pyrite-type nickel diphosphide, temperature: 600, bands: hse06; Boltzmann transport with scattering in proportion to the density of states (r2SCAN's bands fitted to HSE06's, with spin-orbit coupling); thermoelectric power of the undoped compound at 600 K, with relaxation time inversely proportional to the density of states: 86 μV K⁻¹